{"compound": "a rearranged form of amorphous InGaZnO4 with OH, after adsorbing 5.2 HCl per nm²", "system": "1.16 nm² cell", "method": "r2SCAN+rVV10", "remark": "a rebuilt layer, which a real surface needn't reach; one patch of a glass that a learned potential made", "mean Bader charge after the modification (surface Ga bonded to 1 Cl of the added atoms) [e]": 1.90, "mean length of the intact back bonds to O before the modification (surface Ga bonded to 1 Cl of the added atoms) [Å]": 1.843, "mean length of the intact back bonds to O after the modification (surface Ga bonded to 1 Cl of the added atoms) [Å]": 1.859}